Calculated properties

Q: What does transition-state theory on HSE06-D3(BJ)//r²SCAN+rVV10 give for the etch step (*Si)2(*SiF)GeF + HF(g) → (*Si)(*SiF)GeF2 + *SiH (HF breaking the Ge-Si back bond) on Si0.5Ge0.5(100)-(2×1), with one F on each dimer atom (at a site where one Ge atom starts bonded to F at 1.74, Si at 2.40, Si at 2.41, Si at 2.46 Å, 1.22 nm² cell) (remark: r2SCAN+rVV10 missed its lab check on barriers; one random arrangement of the alloy)?
A: The log10 of the rate of crossing the barrier in s⁻¹ (from the gas at 1 Torr, per free site, 25 °C) is -20.9, the log10 of the rate of crossing the barrier in s⁻¹ (from the gas at 1 Torr, per free site, 250 °C) is -10.7, the log10 of the rate of crossing the barrier in s⁻¹ (from the gas at 1 Torr, per free site, 600 °C) is -5.1, the log10 of the rate constant of crossing the barrier in s⁻¹ (from the adsorbed state, 25 °C) is -18.1, the log10 of the rate constant of crossing the barrier in s⁻¹ (from the adsorbed state, 250 °C) is -4.9 and the log10 of the rate constant of crossing the barrier in s⁻¹ (from the adsorbed state, 600 °C) is 2.1.

Task: estimate the transition-state theory with Eckart tunneling on PBE0-D3(BJ)//ωB97X-D3(BJ) result for the gas-phase reaction Si(CH3)3(NHSi(CH3)3) + Si(O)(OSiH3)3 → Si(CH2)(CH3)2(NHSi(CH3)3) + Si(OH)(OSiH3)3 (second reactant: a molecular model of a non-bridging oxygen, which is an Si-O radical; surface modeled: silica) (remark: not checked against measurements; overstated, as the saddle lies below the reactants).
Answer: log10 of the rate constant in cm³ molecule⁻¹ s⁻¹ (100 °C, high-pressure limit) -12.9, log10 of the rate constant in cm³ molecule⁻¹ s⁻¹ (200 °C, high-pressure limit) -13.9, log10 of the rate constant in cm³ molecule⁻¹ s⁻¹ (300 °C, high-pressure limit) -14.6 and log10 of the rate constant in cm³ molecule⁻¹ s⁻¹ (400 °C, high-pressure limit) -15.0

Task: estimate the r²SCAN+rVV10 result for the (100)-oriented 180° domain wall in tetragonal Pb0.833Sr0.167TiO3 (1 random config., N_sites = 180) (remark: not checked against measurements).
Answer: wall energy 132 mJ/m² and mean barrier for the wall to move one step, held flat 61 mJ/m²

Task: estimate the DFT-r2SCAN result for substitutional Zr solute on the Al site at a coherent (111) twin boundary in cubic Al3Sc (No. 221) (remark: not checked against measurements).
Answer: segregation energy (on the site nearest the fault plane, negative if bound) 0.007 eV, segregation energy (on the lowest site near the fault, negative if bound) -0.095 eV and change in the fault energy per 1% of sites (estimated for a dilute random solution) -6.7 mJ/m²

Task: estimate the scalar-relativistic r²SCAN result for an isolated pair of neutral Ba and Ta atoms (lowest electronic state found).
Answer: highest occupied orbital energy (0.9 Å apart) -3.77 eV, highest occupied orbital energy (1 Å apart) -3.63 eV, highest occupied orbital energy (1.1 Å apart) -3.60 eV, highest occupied orbital energy (1.2 Å apart) -4.13 eV, highest occupied orbital energy (1.3 Å apart) -4.03 eV and highest occupied orbital energy (1.4 Å apart) -3.60 eV

Task: estimate the LAK result for ScPdGe (P-62m) (r2SCAN structure).
Answer: product ρλ of resistivity and mean free path (constant mean free path, along a) 18.2 ×10⁻¹⁶ Ω m², product ρλ of resistivity and mean free path (constant mean free path, along c) 10.2 ×10⁻¹⁶ Ω m² and product ρλ of resistivity and mean free path (constant mean free path, from the conductivity's mean over directions) 14.4 ×10⁻¹⁶ Ω m²

Task: estimate the PBEsol + Boltzmann transport with a constant mean free path result for cubic AgIn2Na3 (No. 227) (r²SCAN geometry) (remark: the same calculation in r2SCAN missed its lab check; may not be converged).
Answer: ordinary weak-field Hall coefficient at 295 K (negative if electron-like) 5.17 ×10⁻¹⁰ m³/C

Q: What does harmonic transition-state theory on RPBE//rev-vdW-DF2 give for the surface dissociation step H2(ad) → 2 H(ad) on molybdenum(110) with a pre-existing bromine coverage of 3.6 atoms per nm² (surface cell area 1.12 nm²)?
A: The log10 of the forward rate constant in s⁻¹ (200 °C) is 12.8, the log10 of the forward rate constant in s⁻¹ (300 °C) is 12.9, the log10 of the forward rate constant in s⁻¹ (400 °C) is 12.9, the log10 of the backward rate constant in s⁻¹ (300 °C, per site at unit coverages) is 5.1 and the log10 of the reaction probability per collision from the gas (300 °C, if the layer doesn't block it) is -0.9.